compound	symmetry	method	result
Ni3SiY	P4mm	r2SCAN	average QTAIM atomic volume of Y 14.2 Å^3; average QTAIM atomic volume of Ni 14.7 Å^3; average QTAIM atomic volume of Si 14.0 Å^3
Ba2Ca	R-3m	r2SCAN	V/N 58.9 Å3/atom